Formula  Case  Theory  Remark  Infrared intensity (per cell, field normal to the surface) [km/mol]
dimerized Si(100)-(2×1) slab with one Si–OH and one Si–H bond per dimer (all Si–OH on the same side of the row)  band of the bend of OH bonded to Hf and Si (one mode per cell) at the reacting site after the step O-H* + HfCl4 → O-HfCl3* + HCl, 1.2 nm² cell  PBEsol  not checked against measurements; the product may have lower forms  130
α-cristobalite SiO2(101) with 4.9 single silanols per nm²  band of the O-H stretch of weakly hydrogen-bonded OH bonded to Si (4 modes per cell) at the reacting site before the step O-H* + MoOCl4 → O-MoOCl3* + HCl, 1.6 nm² cell  r2SCAN+rVV10  not checked against measurements  70